| compound | space group | case | theory | remark | result |
|---|---|---|---|---|---|
| Ca2Pt4CuSi3 | P-4m2 | neutral Cu-on-Pt antisite (site 3 of 3), 30-atom cell, from the pure elements | r²SCAN | - | ΔEf 1.5 eV |
| Ta5W2VC8 | Cm | neutral C vacancy (next to 6 Ta), 48-atom cell | PBEsol | - | D(E) averaged from about 0.4 eV below to about 0.4 eV above EF 0.391 states/eV per atom |
| chalcopyrite AgAlTe2 | - | aluminum-site bismuth, 1/8 substitution | HSE06 | - | lattice constant a 6.421 Å; cell parameter along the c axis 12.31 Å; ⟨dNN⟩ (dopant site, 4-fold coordination) 2.994 Å; volumetric strain based on volume per atom 2.890 % |
| Hf4Mn | I4/m | neutral hafnium vacancy, 25-atom supercell | HSE06 | - | D(E) averaged from about 0.4 eV below to about 0.4 eV above EF 0.623 states/eV per atom |
| In2BSb3 (100) surface | I-4m2 | film thickness 4.2 Å | HSEsol | - | ionization energy 4.6 eV |
| TiSn3S8 | P-3m1 | sulfur-site antimony (site 3 of 4), 1/24 substitution | LDA | doubtful: the moment doesn't fit the electron count, so bands are partly filled on this k-mesh | calculated E_gap (HOMO-LUMO) 0.000 eV |
| Sr2Au3Zn4Sn | P-4m2 | - | PET-OMat-S (machine-learned potential) | - | c44 18.78 GPa; isotropic Poisson ratio (VRH) 0.374 |
| BaRuPtO6 | P312 | neutral oxygen vacancy, 27-atom supercell | HSE06 | - | D(E) averaged from about 0.4 eV below to about 0.4 eV above EF 0.038 states/eV per atom; spin polarisation in the vicinity of the Fermi level 70.23 %; net μ_spin per cell 6 μ_B; maximum atom-resolved spin moment 1.679 μ_B |